Simulation summary

(010) orthorhombic ordered In0.2Ga0.2Al0.6P surface (Imm2, orthorhombic), 7.8 Å film
functional: r²SCAN+D4
ionization energy: 5.67 eV

CaRuCuSi2, film with its surfaces parallel to the (100) planes, about 8 Å thick
functional: HSE06
theoretical E_gap: 0.00 eV